Computed values

CsK2BAs2 [C2/c] | r2SCAN+rVV10 shifted to the HSE06 gap | theoretical onset energy in excess of the band gap Eg 0.50 eV | direct absorption edge (α = 10 μm⁻¹) 2.70 eV | linear absorption coefficient (direct transitions, 589 nm) 0.00 per μm | theoretical maximum power conversion efficiency of a 0.5 μm thick solar cell from direct absorption 8.4 %
In2S3 [P61] | r2SCAN+rVV10 shifted to the HSE06 gap | theoretical onset energy in excess of the band gap Eg 0.14 eV | direct absorption edge (α = 10 μm⁻¹) 3.72 eV | linear absorption coefficient (direct transitions, 589 nm) 0.00 per μm | theoretical maximum power conversion efficiency of a 0.5 μm thick solar cell from direct absorption 6.6 %
LiPu2S4Tl [Cmcm] | r2SCAN shifted to the HSE06 gap | theoretical onset energy in excess of the band gap Eg 0.00 eV | direct absorption edge (α = 10 μm⁻¹) 2.01 eV | linear absorption coefficient (direct transitions, 589 nm) 15 per μm | theoretical maximum power conversion efficiency of a 0.5 μm thick solar cell from direct absorption 23.8 %
Ag3GaS3 [P21/c] | r2SCAN shifted to the HSE06 gap | theoretical onset energy in excess of the band gap Eg 0.34 eV | direct absorption edge (α = 10 μm⁻¹) 2.93 eV | linear absorption coefficient (direct transitions, 589 nm) 3.0 per μm | theoretical maximum power conversion efficiency of a 0.5 μm thick solar cell from direct absorption 22.3 %
Bi2K2S6U [C2/m] | r2SCAN+rVV10 shifted to the HSE06 gap | theoretical onset energy in excess of the band gap Eg 0.56 eV | direct absorption edge (α = 10 μm⁻¹) 4.44 eV | linear absorption coefficient (direct transitions, 589 nm) 0.00 per μm | theoretical maximum power conversion efficiency of a 0.5 μm thick solar cell from direct absorption 3.3 %
CdGeSe4Sr [Ama2] | r2SCAN+rVV10 shifted to the HSE06 gap | theoretical onset energy in excess of the band gap Eg 0.70 eV | direct absorption edge (α = 10 μm⁻¹) 3.38 eV | linear absorption coefficient (direct transitions, 589 nm) 0.00 per μm | theoretical maximum power conversion efficiency of a 0.5 μm thick solar cell from direct absorption 4.7 %
IrSe4Ta [Pmn21] | r2SCAN+rVV10 shifted to the HSE06 gap | theoretical onset energy in excess of the band gap Eg 0.05 eV | direct absorption edge (α = 10 μm⁻¹) 1.04 eV | linear absorption coefficient (direct transitions, 589 nm) 11 per μm | theoretical maximum power conversion efficiency of a 0.5 μm thick solar cell from direct absorption 22.9 %
Mg2MoO6W [P1] | r2SCAN+U shifted to the HSE06 gap | theoretical onset energy in excess of the band gap Eg 0.08 eV | direct absorption edge (α = 10 μm⁻¹) 2.46 eV | linear absorption coefficient (direct transitions, 589 nm) 2.7 per μm | theoretical maximum power conversion efficiency of a 0.5 μm thick solar cell from direct absorption 26.6 %